Crystal	Space group	System	Functional	Remark	²⁷Al nuclear quadrupole coupling constant (NQCC) [MHz]
AlN (aluminum nitride)	-	interstitial hydrogen atom next to a hafnium-for-aluminum substitution, charge +1, spin 1/2, about Cs symmetry, nucleus: Al with 4 N at 1.88 to 1.90 Å, 3.63 Å from the atom with the most spin	PBEsol on HSE06 geometries	this charge is never the stable one; the sign means little, as η is near 1	1.62
α-alumina	R-3c	gallium-for-aluminum substitution next to a chlorine-for-oxygen substitution, charge +2, spin 1/2, about C1 symmetry, nucleus: Al with 6 O at 1.81 to 2.02 Å, 1.86 Å from the atom with the most spin	r2SCAN on HSE06 geometries	the sign means little, as η is near 1	-3.22